With r2SCAN+rVV10, we obtain for an O atom (in ClMoO2; bonded to Mo, and to Ru of the surface) of the adsorbed product of the step MoO2Cl2 → MoO2Cl* + Cl* on Ru(0001), with a quarter layer of O in hcp hollows (2×2) (coverage 0.99 per nm²) (remark: the product may have lower forms) an O–Mo bond length of 1.77 Å, an adsorbate–surface O–Ru bond length of 2.13 Å and a height relative to the topmost heavy atom of the surface before adsorption of 0.9 Å.

With r2SCAN+rVV10, we obtain for an O atom (in Cl2HMoO; bonded to Mo) of reacted MoO2Cl2 (split into Cl2HMoO (with H from the slab, on Ge) and O (on Si)) on H:Si0.5Ge0.5(100)-(2×1) with both atoms of every dimer singly H-terminated (adsorbate coverage of 0.82 per nm²) (remark: one random arrangement of the alloy; other products may be lower) an O–Mo bond length of 1.66 Å and a height relative to the topmost heavy atom of the surface before adsorption of 3.2 Å.

Calculations on an O atom (in Cl2MoO2; bonded to Mo, and to Si of the surface) of reacted MoO2Cl2 (turned into Cl3MoO2 (with Cl from the slab, on Si)) on Si(100)-(2×1):Cl with Cl–Si–Si–Cl dimers (adsorbate coverage of 0.85 per nm²) with r2SCAN+rVV10 (remark: other products may be lower) yield an O–Mo bond length of 1.87 Å, an adsorbate–surface O–Si bond length of 1.65 Å and a height relative to the topmost heavy atom of the surface before adsorption of -0.3 Å.

With r2SCAN+rVV10, we obtain for a surface O atom (bonded to Mo of the adsorbate; accepting an H bond from O; 0.7 Å above the adsorbate-free surface's top heavy atom) beside the adsorbed product of the step O-H* + MoOCl4 → O-MoOCl3* + HCl on hydroxyl-covered monoclinic HfO2(-111) with OH densities of 2.3 nm⁻² (terminal) and 2.3 nm⁻² (bridging) (adsorbate coverage of 0.76 per nm²) (remark: the product may have lower forms) a distance from surface O to the bonded Mo atom of the adsorbate of 1.71 Å and an accepted H-bond length (H···acceptor, O donor) of 1.68 Å.

Calculations on an O atom (bonded to Mo, and to Zn of the surface) of intact adsorbed MoO2Cl2 on hydroxylated wz-ZnO(0001) (5.6 μ-OH nm⁻²) (adsorbate coverage of 0.92 per nm²) with r2SCAN+rVV10 (remark: the slab has an unscreened polarization field; partly dissociated, with a bond stretched by over 18%; a bond of the surface opens) yield an O–Mo bond length of 1.76 Å, an adsorbate–surface O–Zn bond length of 2.07 Å and a height relative to the topmost heavy atom of the surface before adsorption of 0.8 Å.

Calculations on an O atom (in Cl3MoO; bonded to Mo, and to Cu of the surface) of reacted MoOCl4 (split into Cl3MoO (on Cu) and Cl (on Cu)) on bare Cu(111) (coverage 1.14 per nm²) with r2SCAN+rVV10 (remark: other products may be lower) yield an O–Mo bond length of 1.70 Å, an adsorbate–surface O–Cu bond length of 2.10 Å and a height relative to the topmost heavy atom of the surface before adsorption of 2.1 Å.

Calculations on an O atom (bonded to Mo, and to Ta of the surface; one of 2 alike) of intact adsorbed MoO2Cl2 on distorted cubic TaN(100) without adsorbates (adsorbate coverage of 0.65 per nm²) with r2SCAN+rVV10 (remark: the thin slab distorts; the surface is metastable, as it has a lower form) yield an O–Mo bond length of 1.95 Å, an adsorbate–surface O–Ta bond length of 1.90 Å and a height relative to the topmost heavy atom of the surface before adsorption of 1.6 Å.

Calculations on an O atom (in ClMoO2; bonded to Mo) of reacted MoO2Cl2 (split into ClMoO2 (on Ga and O) and Cl (on Zn)) on pristine am-InGaZnO4 surface (adsorbate coverage of 0.86 per nm²) with r2SCAN+rVV10 (remark: one small patch, and a learned potential made the glass; other products may be lower) yield an O–Mo bond length of 1.67 Å and a height relative to the topmost heavy atom of the surface before adsorption of 2.3 Å.

Calculations on an O atom (bonded to Mo, and to Ir of the surface) of intact adsorbed MoOCl4 on bare Ir(111) surface (adsorbate coverage of 0.98 per nm²) with r2SCAN+rVV10 (remark: partly dissociated, with a bond stretched by over 18%; at best metastable, as a reacted form is lower) yield an O–Mo bond length of 1.76 Å, an adsorbate–surface O–Ir bond length of 2.05 Å and a height relative to the topmost heavy atom of the surface before adsorption of 2.1 Å.

With r2SCAN+rVV10, we obtain for an O atom (bonded to Mo) of intact adsorbed MoO2Cl2 on bare, unpassivated (110) RuAl (adsorbate coverage of 1.00 per nm²) (remark: partly dissociated, with a bond stretched by over 18%; at best metastable, as a reacted form is lower) an O–Mo bond length of 1.67 Å and a height relative to the topmost heavy atom of the surface before adsorption of 3.2 Å.

Calculations on an O atom (in ClMoO2; bonded to Mo, and to W of the surface) of the adsorbed product of the step MoO2Cl2 → MoO2Cl* + Cl* on bare W(110) (coverage 0.88 per nm²) with r2SCAN+rVV10 (remark: the product may have lower forms) yield an O–Mo bond length of 1.88 Å, an adsorbate–surface O–W bond length of 1.92 Å and a height relative to the topmost heavy atom of the surface before adsorption of 2.1 Å.

With r2SCAN+rVV10, we obtain for an O atom (in ClMoO2; bonded to Mo, and to Zr of the surface; one of 2 alike) of the adsorbed product of the step MoO2Cl2 → MoO2Cl* + Cl* on clean (-111) face of ZrO2 in the monoclinic phase (adsorbate coverage of 0.75 per nm²) (remark: the product may have lower forms) an O–Mo bond length of 1.76 Å, an adsorbate–surface O–Zr bond length of 2.33 Å and a height relative to the topmost heavy atom of the surface before adsorption of 0.7 Å.

Calculations on an O atom (in MoO2; bonded to Mo, and to 2 Mo of the surface) of the adsorbed product of the step MoO2Cl* → MoO2* + Cl* (earlier: MoO2Cl2 dissociates at its bond to Cl) on bare Mo(110) surface (adsorbate coverage of 0.89 per nm²) with r2SCAN+rVV10 (remark: the product may have lower forms) yield an O–Mo bond length of 1.93 Å, a minimum adsorbate–substrate bond length d(O–Mo) of 2.06 Å, a largest O(adsorbate)–Mo(surface) bond distance of 2.22 Å and a height relative to the topmost heavy atom of the surface before adsorption of 1.7 Å.

With r2SCAN+rVV10, we obtain for an O atom (in ClMoO2; bonded to Mo) of the adsorbed product of the step O-H* + MoO2Cl2 → O-MoO2Cl* + HCl on hydroxylated (010) face of beta-Ga2O3 bearing 5.8 terminal and 5.8 bridging OH groups per square nanometer (adsorbate coverage of 0.73 per nm²) (remark: the product may have lower forms) an O–Mo bond length of 1.68 Å and a height relative to the topmost heavy atom of the surface before adsorption of 0.5 Å.